First-principles data

MoO6Sr3 (P21/c, #14), 4 GPa / SevenNet-0 (machine-learned potential) / volume 15 Å³/atom
W2CoNiSi2 (R-3m), on the lattice of Ta2CoNiSi2 / r2SCAN+rVV10 / density of states within about 0.2 eV of the Fermi level 0.958 states/eV per atom
O4Rb3Tc (I-42m, #121) / mBJ (remark: doubtful) / hole mass (harmonic mean over directions) 8.236 m_e
B4P3As (I-42m) / AM05 (remark: doubtful) / mean electron effective mass 0.30 m_e